Computed values

## C6H21AlN3P (Cc)
rVV10 results
avg. NN distance at the Al site (3 neighbors): 1.610 Å